{"formula": "Si(nPr)Cl3 adsorbed on amorphous Al2O3 with 7.2 OH per nm²", "case": "coverage 0.90 per nm², intact", "xc": "r2SCAN+rVV10", "remark": "one small patch, and a learned potential made the glass; the surface is metastable, as it has a lower form; at best metastable, as a reacted form is lower in r2SCAN+rVV10; a bond of the surface opens", "shortest Si(adsorbate)-O(surface) bond length [Å]": 1.73, "min. d(H···Cl), H-bond with surface O-H as the donor [Å]": 2.21, "largest Δr(Si–Cl) upon adsorption [Å]": 0.332, "largest Δr(Si–C) upon adsorption [Å]": 0.021}
{"formula": "SiF2 adsorbed on α-cristobalite SiO2(101) with 2.4 OSiMe3 and 2.4 OH per nm²", "case": "coverage 0.61 per nm², intact", "xc": "r2SCAN+rVV10", "remark": "distant slab atoms move, so it may depend on the cell's size; one of several forms of this termination; at best metastable, as a reacted form is lower in r2SCAN+rVV10", "shortest Si(adsorbate)-O(surface) bond length [Å]": 2.10, "min. d(H···F), H-bond with surface O-H as the donor [Å]": 1.89, "largest Δr(Si–F) upon adsorption [Å]": 0.044}
{"formula": "SiCl2 adsorbed on Si(100)-(2×1) with one OH and one H per dimer, all OH on the same side of the row", "case": "coverage 0.85 per nm², intact", "xc": "r2SCAN+rVV10", "remark": "at best metastable, as a reacted form is lower in r2SCAN+rVV10", "shortest Si(adsorbate)-O(surface) bond length [Å]": 1.88, "min. d(H···Cl), H-bond with surface O-H as the donor [Å]": 2.38, "largest Δr(Si–Cl) upon adsorption [Å]": 0.107}
{"formula": "hydroxylated wurtzite ZnO(10-10) with 3.0 terminal OH, 3.0 bridging OH and 3.0 H2O per nm², with SiH2I2 adsorbed", "case": "coverage 0.75 per nm², intact", "xc": "r2SCAN+rVV10", "remark": "at best metastable, as a reacted form is lower in r2SCAN+rVV10", "shortest Si(adsorbate)-O(surface) bond length [Å]": 1.68, "min. d(H···I), H-bond with surface O-H as the donor [Å]": 2.59, "largest Δr(I–Si) upon adsorption [Å]": 0.354, "largest Δr(Si–H) upon adsorption [Å]": -0.011}
{"formula": "SiMe3Cl adsorbed on amorphous InGaZnO4 with 6.9 OH per nm²", "case": "coverage 0.86 per nm², intact", "xc": "r2SCAN+rVV10", "remark": "partly dissociated, with a bond stretched by over 18%; one small patch, and a learned potential made the glass; the surface is metastable, as it has a lower form; at best metastable, as a reacted form is lower in r2SCAN+rVV10", "shortest Si(adsorbate)-O(surface) bond length [Å]": 1.86, "min. d(H···Cl), H-bond with surface O-H as the donor [Å]": 1.98, "largest Δr(Si–Cl) upon adsorption [Å]": 0.561, "largest Δr(Si–C) upon adsorption [Å]": 0.014}